B₃N₂As [I4̄m2], [100] axis strained uniaxially by -1% | DFT (PBEsol) | volume 8.1 Å3/atom
InCu₂Sb [P6̄m2] | DFT (PBE) | volume 19.3 Å3/atom